{"compound": "GaVS₄", "space_group": "Cmmm", "system": "pressure: 5 GPa", "method": "DFT (PBEsol)", "remark": "doubtful", "minimum first-shell coordination distance d_min of Ga [angstrom]": 2.321}
{"compound": "monoclinic GaAlO₃", "method": "DFT (PBE)", "minimum first-shell coordination distance d_min of Ga [angstrom]": 1.956, "maximum first-shell bond length around gallium [angstrom]": 2.096}
{"compound": "YGa2", "space_group": "P6/mmm", "system": "+3% uniaxial strain along [0001], other dimensions held", "method": "r2SCAN meta-GGA", "remark": "doubtful: two programs disagree under PBEsol", "minimum first-shell coordination distance d_min of Ga [angstrom]": 2.409, "maximum first-shell bond length around gallium [angstrom]": 2.409}
{"compound": "Cr₃GaB₄", "space_group": "Pmmm", "system": "+3.6% (001) biaxial strain", "method": "DFT (PBEsol)", "remark": "doubtful", "minimum first-shell coordination distance d_min of Ga [angstrom]": 2.202, "maximum first-shell bond length around gallium [angstrom]": 2.202}